DFT results

At the r²SCAN+rVV10 level, orthorhombic Ba2InZrS5 (Cmc21) shows a Ba 5p PDOS per atom integrated over occupied states of 6.0, an occupied Ba 5p band centre relative to EF of -14.08 eV, an In 5s PDOS per atom integrated over occupied states of 1.0, an occupied In 5s band centre relative to EF of -8.51 eV, an In 5p PDOS per atom integrated over occupied states of 1.6 and a Zr 4d PDOS per atom integrated over occupied states of 2.8.
According to r2SCAN meta-GGA, tetragonal Ti2V2Ir (I4/mmm) has a color coordinate L* of 80, a CIELAB a* of 0.00, a yellowness (b*) of 4 and a chroma (C*ab) of 4.
According to r2SCAN meta-GGA, triclinic CdZn2(BO3)2 (P1) has a Cd 4d PDOS per atom integrated over occupied states of 9.9, an occupied Cd 4d band center relative to the valence band maximum of -6.54 eV, a Zn 3d PDOS per atom integrated over occupied states of 9.9, an occupied Zn 3d band center relative to the valence band maximum of -4.41 eV, a B 2p PDOS per atom integrated over occupied states of 1.0 and an occupied B 2p band center relative to the valence band maximum of -4.76 eV.
At the r2SCAN meta-GGA level, tetragonal FeRh4Ir4 (I4/mmm) (remark: metallic, and in good metals electrons carry most of the heat) shows a ratio of bulk modulus to shear modulus of 1.77, a P-wave velocity VP of 5.67 km s⁻¹, a transverse sound velocity of 3.22 km s⁻¹, an average sound velocity of 3.58 km s⁻¹, a Debye characteristic temperature of 444 K and a κ_min of 1.2 W/(m K).
According to r2SCAN meta-GGA, Pd6BBi2 (Fm-3m) has a density of states at the Fermi level with spin-orbit coupling of 0.40 per eV per atom.
According to r2SCAN meta-GGA, triclinic Sr2PtAlO6 (P-1) has a real permittivity ε′ at 633 nm of 3.7 and an optical dielectric constant (imaginary part, 633 nm) of 0.60.
According to r²SCAN+U+rVV10, orthorhombic Rb2KTiCl6 (Immm) has an E_f of -2.13 eV/atom.
According to r2SCAN meta-GGA, Ba4InReO8 (Cmmm) has a spacing between the uppermost valence band and the next one of like spin of 0.05 eV.
At the r2SCAN meta-GGA level, tetragonal MnCoSi2 (P4/mmm) shows a real permittivity ε′ at 633 nm of 4.3 and an optical dielectric constant (imaginary part, 633 nm) of 20.
At the r2SCAN meta-GGA level, tetragonal LaYCo2Si2 (P4mm) shows a La 5d contribution to N(EF) in states per eV per La atom of 0.45, a La 4f contribution to N(EF) in states per eV per La atom of 0.040, an Y 4d contribution to N(EF) in states per eV per Y atom of 0.41, a Co 3d contribution to N(EF) in states per eV per Co atom of 0.34 and a Si 3p contribution to N(EF) in states per eV per Si atom of 0.21.
At the r²SCAN+rVV10 level, AgMg2GaTe4 (I-42m) shows a volume of 31.8 Å3/atom.
According to r2SCAN meta-GGA, BaPt3Au2 (P6/mmm) has a Drude plasma energy ħΩ_p of 3.89 eV, a r.m.s. Fermi speed of 4.39 ×10⁵ m/s, a ρ0λ product of 17.6 ×10⁻¹⁶ Ω m², an ωp,min of 3.51 eV, a maximum Drude plasma frequency of 4.56 eV and a resistivity–mean free path product along the best axis of 13.8 ×10⁻¹⁶ Ω m².